Simulation summary

Within phonons alone in r2SCAN, at 300 K, ZnZr2As (space group No. 11) is found to have a r2SCAN electron mean free path at 300 K, including any spin-orbit correction of 7.0 nm and a phonon-limited electrical resistivity at 300 K (r2SCAN, including any spin-orbit correction) of 27.06 μΩ cm.
Within phonons alone in r2SCAN, at 300 K, In2Y5O2 (space group No. 74) is found to have a r2SCAN electron mean free path at 300 K, including any spin-orbit correction of 3.7 nm and a ρph(300 K) of 110.86 μΩ cm.
Within phonons alone in r2SCAN, at 300 K, LaBa2O3 (space group No. 71) is found to have a r2SCAN electron mean free path at 300 K, including any spin-orbit correction of 6.5 nm and a phonon-limited electrical resistivity at 300 K (r2SCAN, including any spin-orbit correction) of 34.42 μΩ cm.
Within the Boltzmann equation for a metal (on r2SCAN's electron-phonon coupling, with PBEsol's spin-orbit correction), AlHf2C MAX phase (space group No. 194) is found to have a r2SCAN electron mean free path at 300 K, including any spin-orbit correction of 11.0 nm, a ρph(300 K) of 16.47 μΩ cm, an electrical resistivity of a square nanowire 8 nm wide at 300 K (r2SCAN, with any SOC correction) of 22.1 μΩ cm, a Drude relaxation time at 300 K (r2SCAN, with any spin-orbit correction) of 16.7 fs, a r2SCAN electrical resistivity anisotropy ratio (max/min, including any SOC correction) of 4.37 and a ρph(300 K) along the best-conducting direction (r2SCAN, SOC-corrected where applicable) of 12.24 μΩ cm.
Within phonons alone in r2SCAN, at 300 K, Y5AsS4 (space group Immm) is found to have a r2SCAN electron mean free path at 300 K, including any spin-orbit correction of 5.2 nm and a phonon-limited electrical resistivity at 300 K (r2SCAN, including any spin-orbit correction) of 25.66 μΩ cm.
Within the Boltzmann equation for a metal (on r2SCAN's electron-phonon coupling, with PBEsol's spin-orbit correction), Ta3ZrC4 (space group No. 139) is found to have a r2SCAN electron mean free path at 300 K, including any spin-orbit correction of 4.1 nm, a ρph(300 K) of 22.39 μΩ cm, an electrical resistivity of a square nanowire 8 nm wide at 300 K (r2SCAN, with any SOC correction) of 26.9 μΩ cm, a Drude relaxation time at 300 K (r2SCAN, with any spin-orbit correction) of 4.5 fs, a r2SCAN electrical resistivity anisotropy ratio (max/min, including any SOC correction) of 1.12 and a ρph(300 K) along the best-conducting direction (r2SCAN, SOC-corrected where applicable) of 21.61 μΩ cm.
Rh3TiZr2 (space group No. 71) was studied in phonons alone in r2SCAN, at 300 K, where its r2SCAN electron mean free path at 300 K, including any spin-orbit correction equals 12.4 nm and its ρph(300 K) equals 15.61 μΩ cm.
Ti5Ge3 (space group P63/mcm) was studied in phonons alone in r2SCAN, at 300 K, where its r2SCAN electron mean free path at 300 K, including any spin-orbit correction equals 4.4 nm and its phonon-limited electrical resistivity at 300 K (r2SCAN, including any spin-orbit correction) equals 56.50 μΩ cm.